Computed values

r2SCAN+rVV10 run on SiMe3(NHSiMe3) adsorbed on fluorinated bixbyite Y2O3(111), with 3.1 bridging F per nm², adsorbed as the whole molecule, 0.52 per square nanometre finished: shortest bond length between an N atom of the adsorbate and an Y atom of the surface = 2.99 Å, shortest bond length between an C atom of the adsorbate and an Y atom of the surface = 2.86 Å, shortest bond length between an H atom of the adsorbate and an Y atom of the surface = 2.45 Å, largest Δd(Si-N) on adsorption = 0.048 Å, largest Δd(N-H) on adsorption = 0.015 Å